With r²SCAN+rVV10, we obtain for a manganese-on-arsenic substitution in alpha-As2Se3 (site 4e (3 × Se, mean bond length 2.42 Å)) (remark: this charge state isn't settled) a d_min(Mn–Se), q = +1 of 2.39 angstrom, a magnitude of the Mn displacement from its lattice site for defect charge +1 of 0.42 angstrom, a d_min(Mn–Se), q = 0 of 2.42 angstrom, a magnitude of the Mn displacement from its lattice site for defect charge 0 of 0.35 angstrom, a d_min(Mn–Se), q = -1 of 2.49 angstrom and a magnitude of the Mn displacement from its lattice site for defect charge -1 of 0.34 angstrom.

Calculations on wurtzite AlN with O on 6.25% of the anion sites and compensating vacancies on 2.08% of the cation sites ((0001) film at -1% biaxial strain, Al47N45O3 cell, lowest unconstrained path found for polarization reversal in 48 formula units) with HSE06 on r²SCAN+rVV10 geometries yield a computed Eg (at the transition state) of 4.8 eV.

Calculations on an In atom (bonded to 5 O; 3.84 Å from the defect) at interstitial H (charge -1; as H on metal; nearest metals In at 1.7 Å, In at 2.2 Å, In at 2.6 Å, In at 2.8 Å and In at 2.9 Å) in amorphous In2O3 with r2SCAN meta-GGA (remark: such values missed their lab check, which had only other elements; a learned potential made the glass; usually not the lowest form at this charge) yield a ¹¹⁵In quadrupolar coupling constant C_Q of 260 MHz and an EFG asymmetry parameter η of 0.82.

Calculations on a substitutional palladium impurity in cubic diamond (C) (total magnetization (μB): 2 for q = 0, 3 for q = -1) with DD-r²SCAN (remark: the spin is unsure) yield a (-/0) acceptor level above the valence band of 3.57 eV and a (-/0) acceptor level below the conduction band of 2.01 eV.